Computed values

compound; system; method; remark; result
gas-phase dissociative ionization e⁻ + ZrF4(OMe2) → ZrF3(OMe2)⁺ + F + 2 e⁻; -; B2GP-PLYP-D3(BJ)//ωB97X-D3(BJ); not checked against measurements; thermochemical threshold E_th(0 K) 12.47 eV
c-BN; F_i center, q = +1, n_def = 1 × 10²⁰ cm⁻³, no scattering by free carriers; HSE06 (partly with r2SCAN force constants) + T-matrix and Boltzmann transport; "the same calculation in r2SCAN missed its lab check on dopants that give free carriers; the defect's scattering is probably a little low; from a small supercell, whose images affect the defect strongly"; lattice thermal conductivity at room temperature with defect scattering from force-constant changes only (defect mass neglected) 525 W/mK